DFT results

Formula, Space group, Case, Functional, Remark, Result
ZrN, Fm-3m, "dissolved Os, rich limits set by the pure elements or spontaneous vacancies, ignoring other compounds", RPBE on r2SCAN geometries, the same calculation in r2SCAN missed its lab check, "activation energy for N-vacancy-mediated diffusion at equilibrium under Zr-rich conditions, referenced to the most stable site 2.89 eV; equilibrium activation energy Q for diffusion via N vacancies in the N-rich limit, measured from its lowest-energy site 8.00 eV"
TaN, P-6m2, "In in solid solution, rich limits set by the pure elements or spontaneous vacancies, ignoring other compounds", r2SCAN, this method missed its lab check; may not be converged with the cell's size; this route is in doubt, "activation energy for N-vacancy-mediated diffusion at equilibrium under Ta-rich conditions, referenced to the most stable site 11.65 eV; equilibrium activation energy Q for diffusion via N vacancies in the N-rich limit, measured from its lowest-energy site 19.62 eV"